hybrid DFT (HSE06) gives F at an interstitial site in GaInO₄Zn in P2/m (Ga and Zn ordered in rows, charge +2, spin 3/2, about Cs symmetry, nucleus: In with 6 O at 2.14 to 2.25 Å, 7.38 Å from the atom with the most spin, mean of 2 alike) (remark: the isotropic part lacks core polarization) a principal ¹¹⁵In hyperfine value (smallest in size) of -4.11 MHz, a principal ¹¹⁵In hyperfine value (middle in size) of -4.30 MHz and a principal ¹¹⁵In hyperfine value (largest in size) of -4.31 MHz.

HSE06 on r2SCAN+rVV10 geometries gives antipolar orthorhombic Pbca HfO₂ with a cerium cation fraction of 12.5% (film constrained in plane to the (001) net of the polar phase, biaxially strained by +2%, own lowest-energy orientation, alloy modeled by one Hf₂₈Ce₄O₆₄ SQS) (remark: not checked against measurements) an energy relative to the polar Pca21 film of -3.8 meV per formula unit.

HSE06 on r2SCAN geometries gives ZnSe (space group F-43m) doped with Na to 1.4×10²¹ cm⁻³ (6.25% substitution of Zn) (neutral dopants arranged periodically, fixed undoped r2SCAN cell, without spin-orbit interaction) (remark: this method missed its lab check) a rise of the absorption edge (undoped host with as many holes in rigid bands) of 0.441 eV, an optical effective mass (undoped host with as many holes in rigid bands) of 0.693 m_e and a unscreened plasma energy (undoped host with as many holes in rigid bands) of 1.65 eV.

DD-PBE0 on HSE06 geometries predicts that a pair made of substitutional Ca on the Ga site and H at an interstitial site in monoclinic Ga₂O₃ (charge +1, spin 1/2, on the Ga site with 6 O at a mean 2.00 Å, about C1 symmetry, nucleus: Ga with 4 O at 1.80 to 1.90 Å, 1.9 Å from the atom with the most spin) has a quadrupole coupling eQVzz/h of ⁶⁹Ga of 35.9 MHz and a net spin on the atom (in its Voronoi cell) of -0.005 electrons.

DFT (r2SCAN) predicts that O diffusion along the Σ11 (332)[1-10] symmetric tilt grain boundary in bcc Mo (remark: this method missed its lab check; the path in the bulk is nearly flat, and its top is unsure) has an activation energy in the easiest direction minus the bulk's of 1.26 eV and an activation energy in the easiest direction minus the bulk's, plus the segregation energy of -1.33 eV.

DFT (r2SCAN) predicts that GeTe in R3m (polar rhombohedral structure, in tension along [10-1-1], other stresses relaxed) has a transverse strain (along [-12-10], at 7.5% tensile strain) of -0.4 %, a transverse strain (along [-12-10], at 8.8% tensile strain) of -0.5 %, a transverse strain (along [-12-10], at 10% tensile strain) of -0.6 % and a transverse strain (along [-12-10], at 12.5% tensile strain) of -1.0 %.

DD-PBE0 on r2SCAN geometries gives an extra In atom in amorphous Y2O3 (charge +1, Fermi level at mid-gap, mean over cells' lowest sites) (remark: not checked against measurements; a learned potential made the glass; the glass settled further in some cells) a solution energy (against a free In atom) of -1.98 eV.

HSE06 on r2SCAN geometries predicts that a Zn atom (with a share of the trapped electrons; neighbours O at 1.94, 2.00 and 2.21 Å; nearest metal Zn at 2.48 Å; 2.31 Å from the defect) at interstitial H (charge -1; as a hydroxyl; nearest metals Zn at 2.3 Å, Zn at 2.4 Å, Zn at 2.6 Å, Zn at 2.7 Å and Ga at 3.0 Å) in amorphous Ga-Zn oxide (Ga:Zn = 1:2) (remark: such values missed their lab check; a learned potential made the glass; metals trap two of the electrons, and in HSE06 such forms are almost never as stable as charge +1; includes a lasting rearrangement of the glass) has a quadrupole coupling C_Q of ⁶⁷Zn of 25.0 MHz and a field-gradient asymmetry η of 0.58.

r2SCAN with semicore states gives an In atom (bonded to 6 O at 2.12 to 2.25 Å) in amorphous In-Ga mixed oxide with a molar In-to-Ga ratio of 2:1 (defect-free quenched configuration #8) (remark: such values missed their lab check, which had only other elements; a learned potential made the glass) a quadrupole coupling C_Q of ¹¹⁵In of -124 MHz.

DFT (r2SCAN) predicts that a single S atom inserted into amorphous W₂N (one simulation cell, preferred (lowest-energy) site, with W at 2.31, 2.37, 2.46, 2.47, 2.53 Å) (remark: a most stable site has a host atom moved to another place, and a lower one may have been missed; a learned potential made the glass) has a Bader charge of S of -1.01 e, a rough partial volume of S of 10.0 Å³ and a largest displacement of a host atom (one of N) of 3.62 Å.

ωB97M-V/SMD//B3LYP-D4 predicts that the wet-etch step in which HF and H₃O⁺ in water jointly break the Ga-O bond of the Ga₂O₃ cluster model Ga(OH)F(H₂O)-OGa(OH)₂(H₂O) (with 3 extra waters treated explicitly, 1 mol L⁻¹ preassembled etchant, metal first coordinates the incoming group) (remark: this method missed its lab check; the change with temperature is unreliable; the metal has fewer neighbors than in many solids, so may react far more easily than its film; the metal may hold too few waters; ωB97M-V's barriers on metals are below measured ones; forms with a further bridge, which can be much lower, were left out) has a Gibbs energy barrier at 80 °C (largest rise from the reactants or any minimum reached first) of 37.7 kJ/mol and a log10 of the Eyring rate per bond in s⁻¹ (80 °C, 1 mol/L of preassociated etchant) of 7.3.

DFT (r2SCAN) predicts that an O atom (bonded to 3 Zn; to 1 In and 3 Zn without the defect; 3.39 Å from the defect) at an O vacancy with two H 4.3 Å away (charge 0; as two H on metals; the missing O was bonded to 4 In; the metals nearest to the vacant site are In at 2.2 Å, In at 2.7 Å, In at 2.7 Å, In at 2.9 Å and Zn at 3.0 Å) in amorphous In-Zn mixed oxide with a molar In-to-Zn ratio of 1:2 (remark: such values missed their lab check; a learned potential made the glass; includes a lasting rearrangement of the glass) has a quadrupole coupling C_Q of ¹⁷O of 4.59 MHz and a field-gradient asymmetry η of 0.39.

r2SCAN on r2SCAN+rVV10 geometries predicts that a Si atom (bonded to 4 F, and to O of the surface) of intact adsorbed SiF4 on clean (-111)-oriented monoclinic ZrO₂ surface (θ = 0.75 nm⁻²) (remark: at best metastable, as a reacted form is lower) has a Bader charge of Si (ground state) of 3.27 e, a Bader charge of Si (with the core hole, counting its charge) of 3.53 e and an adsorbate's gain of Bader electrons with the core hole (which overstates the charge transfer) of 0.31.

ωB97M-V/C-PCM//B3LYP-D4 gives the aqueous cleavage of the Si-Si bond of Si(OH)-Si at a corner of a ten-atom cage cut from silicon and capped with H, as on a (111) face (a cluster model of silicon) by HF with H3O⁺ (3 further explicit waters, etchant at 1 mol/L, its parts already together, associative path) (remark: this method missed its lab check; a lower path may exist) a Gibbs energy barrier at 25 °C (largest rise from the reactants or any minimum reached first) of 126.9 kJ/mol and a log10 of the Eyring rate per bond in s⁻¹ (25 °C, 1 mol/L of preassociated etchant) of -9.4.

hybrid DFT (HSE06) predicts that a pair made of substitutional O on the N site and substitutional O on the N site in h-BN in P6₃/mmc (at the measured lattice, charge +1, spin 1/2, about Cs symmetry, nucleus: N with 3 B at 1.44 Å, 3.11 Å from the atom with the most spin) has a net p spin on the atom (in its PAW sphere) of 0.021 electrons.

RPBE gives grain boundary diffusion of Sn along the Σ5 (210)[001] symmetric tilt grain boundary in fcc Rh (remark: the same calculation in r2SCAN missed its lab check) an energy of the substitutional Sn above the most stable state of Sn there of 0.00 eV, an energy of the pair of substitutional Sn and a vacancy on Rh sites above the most stable state of Sn there of 0.35 eV and an energy of the Sn interstitial or interstitialcy above the most stable state of Sn there of 0.99 eV.

rev-vdW-DF2 predicts that AlH(CH3) adsorbed on Al-terminated RuAl(100) precovered with 14.9 Al per nm² (1.07 nm² cell) (remark: the layer is metastable) has a shortest bond from adsorbate Al to surface Al of 2.54 Å, a shortest bond from adsorbate H to surface Al of 1.72 Å, a Al-C bond length within the adsorbate of 1.97 Å, a C-H bond length within the adsorbate of 1.10 Å and a Al-H bond length within the adsorbate of 1.78 Å.

r2SCAN + one-dimensional multiphonon theory with HSE06 coupling predicts that a pair made of substitutional C on the O site and an O-site vacancy in corundum (Al₂O₃) (net magnetization 1 μB (q = -1), 0 μB (q = -2), metastable geometry for q = -1) (remark: such values missed their lab check badly, and real capture can be far faster) has a direct multiphonon capture cross-section at 300 K (electron capture at charge -1) of 3.6e-20 cm².

transition-state theory on HSE06-D3(BJ)//r2SCAN+rVV10 with a CCSD(T) cluster correction predicts that the etch step (*O)3Si(OH) + H2O(g) → (*O)2Si(OH)2 + *OH (H2O breaking the Si-O back bond) on α-cristobalite SiO2(101) with 4.9 NH2 per nm² (1.63 nm² cell) (remark: r2SCAN+rVV10 missed its lab check on barriers; a higher saddle may lie on the way; the surface is metastable, as it has a lower form) has a log10 of the rate of crossing the barrier in s⁻¹ (from the gas at 1 Torr, per free site, 25 °C) of -22.0, a log10 of the rate of crossing the barrier in s⁻¹ (from the gas at 1 Torr, per free site, 250 °C) of -11.8, a log10 of the rate of crossing the barrier in s⁻¹ (from the gas at 1 Torr, per free site, 600 °C) of -6.2, a log10 of the rate constant of crossing the barrier in s⁻¹ (from the adsorbed state, 25 °C) of -18.5, a log10 of the rate constant of crossing the barrier in s⁻¹ (from the adsorbed state, 250 °C) of -5.1 and a log10 of the rate constant of crossing the barrier in s⁻¹ (from the adsorbed state, 600 °C) of 2.1.

HISS gives P on C's site next to Ti on Si's site in 4H-SiC in P63mc (on the quasi-cubic site of C and the quasi-cubic site of Si, net spin 0 μB at charge +1 and 1 μB at charge 0) (remark: such values missed their lab check) a vertical emission energy if radiative (electron capture at charge +1) of 0.78 eV, a vertical photoionization energy (electron release from charge 0) of 1.65 eV, a vertical emission energy if radiative (hole capture at charge 0) of 2.03 eV and a vertical photoionization energy (hole release from charge +1) of 2.90 eV.

r2SCAN+rVV10 + harmonic transition-state theory on rescaled r2SCAN geometries and vibrations predicts that Cl migration by the interstitial mechanism in WN in Pm-3m (at rest Cl takes a site of N and pushes that atom out, under 1 bar each of HCl and H2, as if the solution stayed dilute and no compound formed) (remark: not checked against measurements; the lowest interstitial has a host atom off its site, which may take a high barrier to reach; in the undisturbed crystal it would dissolve less, bind to vacancies much more strongly and perhaps move faster; one saddle of the network is mostly a move of host atoms, with an assumed prefactor; a lower path may have been missed) has a log10 of the permeability in atoms/(m s) (100 °C) of -110.6, a log10 of the permeability in atoms/(m s) (400 °C) of -54.0 and a log10 of the permeability in atoms/(m s) (800 °C) of -27.7.

optB88-vdW//rev-vdW-DF2 predicts that SiH₂Cl₂* on Ni/Si-terminated NiSi(111) bearing 1.9 pre-adsorbed 1-dimethylamino-2-propoxide (dmap) ligands per nm² (1.54 nm² cell, dmap: 1-dimethylamino-2-propoxide) (remark: the same calculation in rev-vdW-DF2 missed its lab check on clean surfaces; an adsorbed state may be short-lived; only a state on top of the layer, and a chemisorbed one may have been missed; the layer has a lower arrangement that the search missed) has an adsorption energy (negative if bound) of -0.44 eV.

r2SCAN+rVV10 gives the initially clean TiO₂-terminated tetragonal SrTiO₃(001) slab with 7.4 HCl per square nanometre adsorbed (lateral cell area of 1.21 nm²) (remark: a rebuilt layer, which a real surface needn't reach; from a provisional projection) a mean Cl-Sr ICOHP (added Cl bonded to 1 Sr and 1 Ti) of -1.00 eV, a mean Cl-Sr bond order ICOBI (added Cl bonded to 1 Sr and 1 Ti) of 0.13, a mean Cl-Ti ICOHP (added Cl bonded to 1 Sr and 1 Ti) of -2.91 eV and a mean Cl-Ti bond order ICOBI (added Cl bonded to 1 Sr and 1 Ti) of 0.51.

optB88-vdW on rev-vdW-DF2 geometries predicts that an ordered monolayer of the thiol C4H10S (R-SH → RS* + ½ H2, R = butyl) on clean ZrN(100) surface (packing density 4.77 molecules/nm², 1 per supercell) (remark: not checked against measurements; noisy by about 0.05 eV) has a work function of the uncoated surface of 2.71 eV.